Sr(ClO3)2 (Fdd2): calculated and measured properties

Density
- calculated, r2SCAN+rVV10: 3.13 g/cm³
- calculated, r2SCAN: 3.11 g/cm³
- experiment: 3.15 g/cm³ (288 to 298 K)
- experiment: 3.152 g/cm³ (specific gravity)

Formation energy
- calculated, r2SCAN+rVV10: -0.926 eV/atom
- calculated, r2SCAN: -0.855 eV/atom
- experiment: -766 kJ/mol, or -0.882 eV/atom (formation enthalpy, single crystal, 298 K)